Calculated properties

compound & space group & functional & remark & ΔE_mix vs. Amm2 In4PAs3 and Amm2 Al4PAs3 [meV per atom] \\
\hline
In2Al2PAs3 & Amm2, #38 & r2SCAN meta-GGA & doubtful: it includes the strain energy of another functional's geometry & 13.30 \\